Simulation summary

Calculations on the band of the Si-N stretch of NH2 bonded to Si (mixed with the motion of the slab's own bonds; 4 modes per cell) at the reacting site after the step N-H* + HfCl4 → N-HfCl3* + HCl on α-cristobalite SiO2(101) with a surface NH2 density of 4.9 nm⁻² (1.6 nm² cell) with r2SCAN+rVV10 (remark: one of several forms of this termination; the product may have lower forms) yield a mean bond distance of the stretching bonds of 1.706 angstrom, a Cartesian interatomic force constant along the bond of 22.7 eV/Å² and an assigned motion's contribution to the vibrational band of 67 %.